Sr2Mg6Zn3 (P-62m) by TM (remark: doubtful: it includes the strain energy of another functional's geometry) -> enthalpy of formation 0.00 eV atom⁻¹
orthorhombic Y₃CTe (Cmcm, #63), (110)-oriented surface, slab thickness = 14.6 Å by r²SCAN+SOC -> work function 2.96 eV